First-principles data

* AgPtY$_2$ [P4/mmm], (1 1 0)-oriented surface, 9.9 Å film: WC (remark: doubtful: it includes the strain energy of another functional's geometry) surface energy 1.2 J/m²
* Ga$_2$AgPtSr [P4/nmm], (1 0 0)-oriented surface, 6.6 Å film: r2SCAN meta-GGA surface energy 0.9 J/m²
* Cr4Ru [I4/m], (100) surface, 9.6 Å film: r2SCAN meta-GGA surface energy 3.2 J/m²
* Zr$_2$N [I4$_1$/amd], (0 0 1)-oriented surface, 11.9 Å film: r2SCAN meta-GGA surface energy 1.8 J/m²
* HPbOI [Pnma], (0 1 0)-oriented surface, 4.2 Å film: SevenNet-0 (machine-learned potential) surface energy 0.1 J/m²
* AgNO3 [P21212], (001) surface, 10.2 Å film: DFT (PBEsol) surface energy 0.2 J/m²
* ZnCuY [P$\bar{6}$2m], (10$\bar{1}$0)-oriented surface, 12.2 Å film: PET-MAD-S 1.6 (machine-learned potential) surface energy 1.5 J/m²
* fcc iridium [Fm$\bar{3}$m], (3 1 1)-oriented surface, 3.5 Å film: HSE06 hybrid DFT (remark: doubtful: it includes the strain energy of another functional's geometry) surface energy 3.1 J/m²
* Mn$_5$Nb$_4$Zr [P4/mmm], (1 0 1)-oriented surface, 11.9 Å film: HSE12s (remark: doubtful: it includes the strain energy of another functional's geometry) surface energy 0.3 J/m²
* ZnCa$_2$O$_3$ [Immm], (0 1 0)-oriented surface, 14.0 Å film: r2SCAN+D3(BJ)-ATM surface energy 0.9 J/m²
* NiTa$_4$P [P4/mcc], (1 0 1)-oriented surface, 5.7 Å film: HSEsol (remark: doubtful: it includes the strain energy of another functional's geometry) surface energy 2.9 J/m²
* IrRu$_2$O$_6$ [P$\bar{3}$m1], (0001)-oriented surface, 8.2 Å film: SevenNet-l3i5 (machine-learned potential) surface energy 1.2 J/m²